First-principles data

wurtzite AlAs (space group P6_3mc), (10-10)-oriented surface, slab thickness = 3.4 Å; DFT (LDA); mean NN distance 2.381 Å; slab thickness between the outermost nuclei 1.720 Å; smallest interatomic separation 2.381 Å
WMoO6 (space group Pm); DFT-PBE (remark: doubtful); harmonic average of the effective mass of holes over crystal directions 1.752 m_e
spinel Al2CdO4; DFT (LDA); V/N 10.2 Å^3/atom
tetragonal InGa2PAs2 (space group I-4m2), (100)-oriented surface, slab thickness = 4.0 Å; DFT-PBEsol; VBM depth below vacuum 5.01 eV
rhombohedral ordered SnS0.5Se0.5 (space group R-3m), (11-20)-oriented surface, slab thickness = 6.2 Å; DFT-r2SCAN (remark: doubtful: it includes the strain energy of another functional's geometry); surface energy γ 0.49 J m⁻²
triclinic TiZrHf2N4 (space group P-1); DFT-r2SCAN; unit-cell parameter a 3.172 Å; lattice parameter b 5.482 Å; lattice constant c 5.502 Å
orthorhombic Cu2GeSe3, (010)-oriented surface, slab thickness = 11.9 Å; DFT-PBE (remark: doubtful); density of states within about 0.2 eV of the Fermi energy 0.149 states/eV per atom
HfTa (space group R-3m); DFT-PBE; density of states within about 0.2 eV of the Fermi energy 1.326 states/eV per atom; average electron speed at the Fermi level 5.142 10⁵ m/s
monoclinic Bi2Ni (space group C2/m), (001)-oriented surface, slab thickness = 5.5 Å; SevenNet-0 (machine-learned potential); surface energy γ 0.26 J m⁻²
monoclinic YLa3O6 (space group Pm), F dopant on an O site (FO) (site 1 of 6), x_F = 16.7%; optB88-vdW; total spin moment per cell 1 μ_B; highest spin magnetic moment among all atomic sites 0.416 μ_B
WCr2P3 (space group P-6m2); DFT-PBEsol; density of states within about 0.4 eV of the Fermi energy 0.547 states/eV per atom
orthorhombic AlSc2N3 (space group Immm); MACE-MPA-0 (machine-learned potential); E_form -1.63 eV atom⁻¹
β-Sn-type InSb, (001) biaxial strain, ε∥ = -1%; DFT (LDA); density of states within about 0.4 eV of the Fermi energy 0.410 states/eV per atom
tetragonal GaLaSrO4 (space group I4mm), (100)-oriented surface, slab thickness = 9.6 Å; HSE06@PBE; VBM depth below vacuum 5.62 eV
orthorhombic ordered Sn0.5Si0.5O2 (space group Pmn2_1), (100)-oriented surface, slab thickness = 4.4 Å; DFT-PBEsol (remark: doubtful: the gap is so narrow that the bands may be crossed or inverted); theoretical min. direct gap 0.058 eV
orthorhombic ordered NbAs0.5P0.5 (space group Imm2), neutral Nb-site vacancy (VNb) (next to 2 As and 4 P), 36-atom simulation cell, -0.75% equibiaxial strain parallel to (001), a {001} plane of the underlying tetragonal lattice; DFT-PBEsol; density of states within about 0.4 eV of the Fermi energy 0.445 states/eV per atom